First-principles data

Within r2SCAN, a (001)-oriented Al22GdO34 surface in #2 (terminated by a half-occupied layer of GdO2 over 2 Al) is found to have a mean surface energy of 0.93 J/m² and a mean tensile surface stress averaged over directions of 0.1 N/m.